First-principles data

Within r2SCAN with HSE06's shift, non-crystalline Sb0.16Te0.58S0.26 (remark: a learned potential made the glass) is found to have a refractive index at 1550 nm of 4.346.
Within DFT-r2SCAN, non-crystalline Si0.57Al0.23Ti0.2O1.885 (remark: a learned potential made the glass) is found to have a static dielectric constant of 6.48.
Within r2SCAN with HSE06's shift, non-crystalline Ge0.36Se0.5S0.14 (remark: a learned potential made the glass) is found to have a refractive index at 1550 nm of 2.421.
Within r2SCAN+rVV10, non-crystalline Zn0.6In0.3W0.1O1.35 (remark: a learned potential made the glass) is found to have a density of 6.345 g/cm³, a Young's modulus of 92.8 GPa, a mean coordination of the cations of 4.78, a mean bond length of 2.035 Å and a formation energy of -1.74 eV/atom.
amorphous Ge29Sb11Se60 was studied in r2SCAN with HSE06's shift (remark: a learned potential made the glass; this method failed a lab check: Tauc gap, between like materials), where its calculated Tauc gap equals 1.41 eV.
a-Co0.67Y0.19Zr0.14 was studied in DFT-r2SCAN (remark: a learned potential made the glass), where its density equals 7.125 g/cm³, its mean bond length equals 2.808 Å and its formation energy equals -0.0181 eV/atom.
non-crystalline SiBZrOxNy (Si:B:Zr = 76:16:8, O:N = 90:10) was studied in r2SCAN+rVV10 (remark: a learned potential made the glass), where its density equals 2.463 g/cm³, its Young's modulus equals 69.0 GPa, its mean coordination of the cations equals 3.91, its mean bond length equals 1.647 Å and its formation energy equals -2.72 eV/atom.
Within DFT-r2SCAN, non-crystalline Sb0.37Se0.38S0.25 (remark: a learned potential made the glass) is found to have a static dielectric constant of 24.0.
non-crystalline Si0.5Sb0.11Te0.2Se0.19 was studied in DFT-r2SCAN (remark: a learned potential made the glass), where its static dielectric constant equals 13.0.
non-crystalline Si–C (67 at.% Si and 33 at.% C, density 2.599 g/cm³) was studied in r2SCAN+rVV10 (remark: a learned potential made the glass), where its Young's modulus equals 186 GPa, its mean bond length equals 2.079 Å, its formation energy equals 0.232 eV/atom and its pressure equals -5.0 GPa.
Within DFT-r2SCAN, a-Zr0.57Ni0.31Y0.12 (remark: a learned potential made the glass) is found to have a density of 6.696 g/cm³, a mean coordination of 12.2, a mean bond length of 3.055 Å and a formation energy of -0.151 eV/atom.
non-crystalline Zr0.9Sr0.1O1.9 was studied in r2SCAN with HSE06's shift (remark: a learned potential made the glass), where its calculated Tauc gap equals 5.21 eV and its refractive index at 633 nm equals 2.138.
Within r2SCAN with HSE06's shift, amorphous Sb27Si19Se54 (remark: a learned potential made the glass) is found to have a refractive index at 1550 nm of 2.885.
Within r2SCAN with HSE06's shift, amorphous Al41Si26Mg19Sr14 oxide (remark: a learned potential made the glass) is found to have a calculated Tauc gap of 5.64 eV and a refractive index at 633 nm of 1.626.
Within r2SCAN with HSE06's shift, non-crystalline HfLaZrOxNy (Hf:La:Zr = 77:15:8, O:N = 60:40) (remark: a learned potential made the glass) is found to have a calculated Tauc gap of 3.34 eV and a refractive index at 633 nm of 2.398.
non-crystalline Hf0.65Ti0.35O2 was studied in r2SCAN with HSE06's shift (remark: a learned potential made the glass), where its calculated Tauc gap equals 4.24 eV and its refractive index at 633 nm equals 2.223.
non-crystalline Al0.51Hf0.49O1.745 was studied in r2SCAN+rVV10 (remark: a learned potential made the glass), where its density equals 6.792 g/cm³, its Young's modulus equals 158 GPa, its mean coordination of the cations equals 5.52, its mean bond length equals 1.979 Å and its formation energy equals -3.48 eV/atom.
amorphous Sn65Ge22Zn13 oxide was studied in r2SCAN+rVV10 (remark: a learned potential made the glass), where its density equals 5.896 g/cm³, its Young's modulus equals 106 GPa, its mean coordination of the cations equals 5.41, its mean bond length equals 2.013 Å and its formation energy equals -1.70 eV/atom.
Within DFT-r2SCAN, non-crystalline Ga0.39Zn0.39In0.22O1.3 (remark: a learned potential made the glass) is found to have a static dielectric constant of 12.8.
Within DFT-r2SCAN, amorphous Ge33As9Te58 (remark: a learned potential made the glass) is found to have a static dielectric constant of 25.0.
non-crystalline La0.89Ti0.11O1.555 was studied in DFT-r2SCAN (remark: a learned potential made the glass), where its static dielectric constant equals 25.5.
non-crystalline Al0.5Nb0.5O2 was studied in DFT-r2SCAN (remark: a learned potential made the glass), where its static dielectric constant equals 13.3.
non-crystalline Si-N-H (31 at.% N and 16 at.% H, balance Si, density 2.322 g/cm³) was studied in DFT-r2SCAN (remark: a learned potential made the glass), where its static dielectric constant equals 10.5.
non-crystalline Ge0.115As0.24Se0.645 was studied in DFT-HSE06 (remark: a learned potential made the glass), where its calculated gap without tail states equals 2.23 eV.